First-principles data

We ran r²SCAN+rVV10 on BaZrS3 in Pm-3m and found that its energy of formation is -2.13 eV/atom. We ran r²SCAN+rVV10 on CsInNpCl6 in P312 and found that its energy above hull is 151 meV/atom, its cohesive energy is 3.78 eV/atom, its density is 3.43 g/cm³ and its formation energy with spin-orbit coupling is -1.976 eV/atom.